DFT results

Calculations on the Mn(CO)₃⁺ + CO + 2e⁻ channel in electron ionization of gas-phase Mn(CO)₄ with r2SCAN-D4//ωB97X-D3(BJ) (remark: not checked against measurements; a ground state's spin is unsure) yield a reaction threshold energy from thermochemistry at 0 K of 8.97 eV.

With ωB97M-V//ωB97X-D3(BJ), we obtain for the dissociative attachment of a free electron to SnHCl₃ (gas phase, products SnHCl₂⁻ and Cl) (remark: not checked against measurements) a reaction threshold energy from thermochemistry at 0 K of 0.49 eV.